Simulation summary

- SiH$_3$Cl(ads) → SiH$_2$Cl(ads) + H(ads) on tetragonal WSi$_2$(112) (Si termination, Si precoverage 9.6 nm⁻²), 1.24 nm² cell: rev-vdW-DF2 (remark: this method missed its lab check on clean surfaces' barriers; the surface itself rearranges; the clean surface's value is doubtful) TS energy shift, covered minus clean surface, gas-referenced -0.12 eV
- SiH$_4$* → SiH$_3$* + H* on Si-terminated NiSi$_2$(111) with 15.6 Si/nm² preadsorbed, 1.15 nm² cell: harmonic transition-state theory on optB88-vdW//rev-vdW-DF2 (remark: the same calculation in rev-vdW-DF2 missed its lab check on clean surfaces' barriers) decadic logarithm of the forward rate coefficient in s⁻¹ at 200 °C 2.8, decadic logarithm of the forward rate coefficient in s⁻¹ at 300 °C 4.3, decadic logarithm of the forward rate coefficient in s⁻¹ at 400 °C 5.3, common logarithm of the reaction probability per molecule striking the surface from the gas at 300 °C -7.5
- hydroxylated rutile SnO$_2$(110) with 4.7 terminal and 4.7 bridging OH groups per nm², reaction OH* + HCOOH → O2CH* + H2O (surface group's replacement), 1.29 nm² cell: transition-state theory on RPBE//r2SCAN+rVV10 (remark: not checked against measurements; sensitive to the slab's thickness) log10 of the reaction rate per free site in s⁻¹ from the gas at 1 Torr and 100 °C -15.8, log10 of the reaction rate per free site in s⁻¹ from the gas at 1 Torr and 200 °C -12.4, log10 of the reaction rate per free site in s⁻¹ from the gas at 1 Torr and 300 °C -10.2, log10 of the reaction rate per free site in s⁻¹ from the gas at 1 Torr and 400 °C -8.6, log₁₀ of the first-order rate constant for reaction from the adsorbed state, in s⁻¹, at 100 °C -6.2, log₁₀ of the first-order rate constant for reaction from the adsorbed state, in s⁻¹, at 200 °C -2.3
- WC (tungsten carbide) in #187, freestanding 0.71-nm-thick (0001)-oriented thin film, 5 atomic layers, both faces W-terminated, with 6.8 F atoms/nm² adsorbed in an ordered layer on the top face, 300 K, current along [11-20]: r2SCAN (remark: not checked against measurements) conductance per unit width in the ballistic limit 4.82 G₀/nm, specific ballistic conductance G$_b$/A 0.526 ×10¹⁵ S/m², ballistic conductance per unit area normalised by its bulk value 1.99, conductivity normalised by its bulk value at the same constant τ 1.36, ballistic conductance relative to the clean film along the same crystal direction 1.02